The band of the antisymmetric deformation of CH3 bonded to N (8 modes per cell) at the reacting site after the step O-SiMe3* + ZrCp(NMe2)3 → O-Zr(C5H5)(NMe2)2* + SiMe3(NMe2) (earlier: SiMe3(NMe2) binds at O-H and loses NMe2 as HNMe2) on α-cristobalite SiO2(101) slab bearing 4.9 single silanols (≡Si-OH) per square nanometer of surface (A_cell = 1.6 nm²) was studied in r2SCAN+rVV10 (remark: such values missed their lab check in r2SCAN+rVV10; the product may have lower forms), where its harmonic wavenumber of the band's lowest mode equals 1433 cm-1 and its harmonic wavenumber of the band's highest mode equals 1519 cm-1.